DFT results

orthorhombic CdNa2Br4 [Cmmm, orthorhombic], -1.5% uniaxial strain along [001] by r2SCAN meta-GGA -> strong-absorption edge at α = 10 × 10⁴ cm⁻¹ 4.724 eV, reflectance at 589 nm 9.001 %, n(589 nm) 1.857, optical constant k at λ = 589 nm 0.000, n(193 nm) 2.322, optical constant k at λ = 193 nm 0.410
tetragonal Cr2Nb3 [P4/mmm, tetragonal], on the lattice of W3Cr2 by SCAN -> DOS within ~0.2 eV of EF 0.798 states/eV per atom
rhombohedral Ga4B3As7 [R3, rhombohedral] by DFT (PBEsol) -> heat of formation -0.08 eV/atom
cubic ordered Ba0.5Sr0.5Zr0.5Ti0.5O3 [F-43m, cubic], +4.5% uniaxial strain along [001], other dimensions held by r2SCAN meta-GGA (remark: doubtful) -> mh* (harmonic average over directions) 1.308 m_e
hexagonal TlAl5Zr12N6 [P-62m, hexagonal] by DFT (PBEsol) -> calculated band gap 0.00 eV
CaAuF5 [P-1] by DFT (PBEsol) (remark: doubtful) -> cell length b 5.230 Å
trigonal ZrIn2Cl6 [P-31m, trigonal], at 1.5 GPa by HSE06 hybrid DFT -> calculated band gap 2.59 eV
Li3AgI4 [Amm2] by r2SCAN meta-GGA -> electron band mass 0.30 m_e
triclinic C16H11ClO [P1, triclinic], +2.25% uniaxial strain along [010], other dimensions held by r2SCAN+rVV10 (remark: doubtful) -> electron band mass 5.91 m_e
InAlAsSb [P4/mmm] by r2SCAN meta-GGA -> V/N 23.5 Å^3/atom
triclinic C31H27NO [P1, triclinic], -1.2% biaxial strain in the (100) plane by DD-RSH-CAM -> calculated band gap 4.31 eV
tetragonal Mo5Nb3 [P4/mmm, tetragonal] by LDA+SOC -> V/N 15.8 Å^3/atom
tetragonal Sn2Mn [I4/mcm, tetragonal], -1.2% biaxial strain in the (110) plane by r2SCAN meta-GGA -> net spin moment 1.12 μB/atom
monoclinic Al3Ru7 [C2/m, monoclinic], on the lattice of Ru7Ga3 by r2SCAN meta-GGA -> calculated band gap 0.00 eV
Mg2TiPb [P4/mmm] by r2SCAN meta-GGA -> compression modulus 67 GPa
HfZr2S5Te [P1], P1 order with 67% unlike pairs by r2SCAN+D3(BJ) -> V/N 24.5 Å^3/atom
C8H6S2 [P21/c], +1.5% uniaxial strain along [001] by HSE06+D3 -> longest H–neighbour distance in the first coordination sphere 1.082 Å, mean transverse strain ε_trans -0.640 %
tetragonal PdFr2H4 [I4/mmm, tetragonal] by DFT (PBEsol) -> GH 4.77 GPa, VRH-averaged elastic modulus E 12.70 GPa, stiffness matrix element C11 15.38 GPa, stiffness matrix element C12 10.17 GPa, stiffness matrix element C13 9.79 GPa
gamma-CuTi [P4/nmm, tetragonal], +2.25% shear strain between [110] and [001] by r2SCAN meta-GGA -> DOS within ~0.2 eV of EF 0.579 states/eV per atom, average electron speed at the Fermi level 3.828 10⁵ m/s, strain energy 1.912 meV atom⁻¹, shear stress 1.964 GPa
elpasolite AlKCs2F6 [Fm-3m, cubic] by LDA (VWN) -> calculated Eg (direct) 6.729 eV
orthorhombic W3TaS4Se4 [Imm2, orthorhombic], -2.4% biaxial strain in the (010) plane, other dimensions held by rVV10 -> calculated band gap 0.00 eV
monoclinic Fe2PdTe4 [C2/m, monoclinic] by HSE06 hybrid DFT -> net spin moment 0.77 μB/atom
trigonal In3Fe2 [P-3m1, trigonal], -1% biaxial strain in the (0001) plane by AM05 -> net spin moment 0.83 μB/atom
tetragonal ordered In0.8Ga0.2N [I-4, tetragonal], +2.4% biaxial strain in the (001) plane by GFN1-xTB (tight binding) -> strain energy 6.136 meV atom⁻¹, avg. in-plane stress (+ = tension) 2.499 GPa